{"formula": "CHf₂O", "sg": "R3̄m", "case": "(101̄0) slab, 4.7 Å thick film", "xc": "DFT-PBEsol", "electron work function [eV]": 3.85}
{"formula": "zirconium nitride (ZrN)", "sg": "P6₃/mmc", "case": "(101̄0) slab, 5.5 Å thick film", "observed": "ZrN (Fm-3m): work function 3.9 eV", "xc": "DFT (LDA)", "electron work function [eV]": 3.66}